C₃GaNb₄ in P6₃/mmc / OFR2 (remark: doubtful: it includes the strain energy of another functional's geometry) / formation enthalpy: -0.70 eV/atom
AlCo₄GaTi₂ in P4/mmm, P4/mmm-ordered, unlike-pair fraction 100% / PET-OMat-S (machine-learned potential) / V/N: 12.3 Å^3/atom
Ba₂FeO₆Ru in Fm-3m / HSE (remark: doubtful: it includes the strain energy of another functional's geometry) / formation enthalpy: -2.08 eV/atom
Hg₃S₂Te in Imm2 / r²SCAN / calculated electronic band gap: 0.00 eV